Within PBEsol ΔSCF on r2SCAN+rVV10 geometries, a surface Ti atom (bonded to 5 N, and to Cl of the adsorbate; level with the adsorbate-free surface's top heavy atom; one of 3 alike) beside intact adsorbed GaCl3 on clean TiN(100) surface (surface concentration Γ = 0.86 nm⁻²) (remark: its lab check passed, but had no case like this; partly dissociated, with a bond stretched by over 18%; at best metastable, as a reacted form is lower) is found to have a Ti 2p3/2 BE shift from the substrate signal of 0.23 eV. Within HSE06 ΔSCF on r2SCAN+rVV10 geometries, a surface Ti atom (bonded to 4 O, and to O of the adsorbate; 1.4 Å below the adsorbate-free surface's top heavy atom) beside adsorbed atomic O on hydroxylated anatase TiO$_2$(001) at a terminal OH coverage of 4.7 nm⁻² (surface concentration Γ = 0.78 nm⁻²) (remark: the real surface's full reconstruction is left out; a bond of the surface opens; less sure for a transition metal in a compound) is found to have a Ti 2p3/2 BE shift from the substrate signal of -0.52 eV.